| formula | symmetry | theory | result |
|---|---|---|---|
| MnWF6 | R-3 | r2SCAN+U | m_h (∥ ab) 12 m_e; effective mass of holes in the c direction 7.3 m_e |
| AgAuSn₂ | R3m, rhombohedral | DFT-r2SCAN | resistivity × MFP, worst axis 12.0 ×10⁻¹⁶ Ω m² |
| Al₆PdSi₂ | P6̄2m, hexagonal | DFT-r2SCAN | Pd 4d PDOS per atom integrated over occupied states 9.3; Pd 4d-band center vs. E_F (occupied states) -5.23 eV; Al 3p PDOS per atom integrated over occupied states 1.9; Al 3p-band center vs. E_F (occupied states) -5.02 eV; Si 3p PDOS per atom integrated over occupied states 3.1; Si 3p-band center vs. E_F (occupied states) -4.18 eV |
| Cr₂CsLuO₈ | P3̄m1, trigonal | DFT-r2SCAN | m_e* (DOS) 3.1 m_e; conduction-band effective DOS at 300 K 1.3e+20 cm⁻³; energy offset of the second conduction band from the first 0.00 eV; hole effective mass m_p* 5.9 m_e; DOS effective mass m*_DOS (holes) 7.3 m_e; effective density of states in the valence band at 300 K 4.9e+20 cm⁻³ |
| AcAsMnO₆ | P312, trigonal | r2SCAN+U | NN As–O separation 1.84 Å; NN Mn–O separation 1.90 Å; NN Ac–O separation 2.52 Å |
| F₂HgIn₂ | I4/mmm, tetragonal | DFT-HSE06 | calculated E_gap 0.0 eV |
| CrGa₂ | P4/mmm, tetragonal | DFT-r2SCAN | avg. Im ε_inter for λ from 800 to 2500 nm 9.1 |
| Fe₂Mg₃O₅ | P1̄, triclinic | r2SCAN+U | E_above_hull 16 meV/atom; density 4.54 g cm⁻³ |